hybrid DFT (HSE06) run on TaPd6Al [P4/mmm] (remark: doubtful: it includes the strain energy of another functional's geometry) finished: energy of formation = -0.74 eV/atom
DFT-PBEsol run on cubic platinum silicide Pt7Si [Fm-3m] finished: energy of formation = -0.19 eV/atom
RPA@r²SCAN run on rhombohedral HS2Sb [R3m] finished: energy of formation = 0.44 eV/atom
DFT-PBEsol run on tetragonal As2BaMnO2PbZn2 [I4mm] finished: energy of formation = -0.95 eV/atom
rVV10 run on monoclinic zirconium tungsten selenide ZrWSe4 [P2/m] finished: energy of formation = -0.71 eV/atom
r²SCAN+rVV10 run on cubic tantalum indium fluoride TaInF3 [Pm-3m] (remark: doubtful: it includes the strain energy of another functional's geometry) finished: energy of formation = -1.65 eV/atom
DFT (LDA) run on orthorhombic LiS2Sb [Pnma] (remark: doubtful: it includes the strain energy of another functional's geometry) finished: energy of formation = -0.78 eV/atom
SevenNet-l3i5 (machine-learned potential) run on trirutile CuO6Ta2 finished: energy of formation = -2.28 eV/atom